Calculated properties

PBEsol+SOC predicts that a neutral native iron interstitial (Fe_i) in Na2FeSe2 (Ibam, orthorhombic) (cell size N_atoms = 30) (remark: not the ground state) has a net spin moment of the cell of 25.98 μB, a largest spin moment on one atom of 3.202 μB and a largest orbital moment on one atom, in size of 0.128 μB.
r²SCAN+D3(BJ)-ATM predicts that a neutral La vacancy (site 2 of 2) in La2HfZrO7 (Imma) (44-atom cell, from the pure elements) (remark: doubtful: it includes the strain energy of another functional's geometry) has a formation energy of 14.75 eV.
r2SCAN predicts that the (010) facet of Au3In5Sb (Imm2, orthorhombic) (7.0 Å slab) has a calculated band gap of 0.00 eV.
PET-OMAD-S (machine-learned potential) gives the (110) facet of Ba3CuIn (C2/m, monoclinic) (8.4 Å slab) a surface energy of 0.25 J/m2.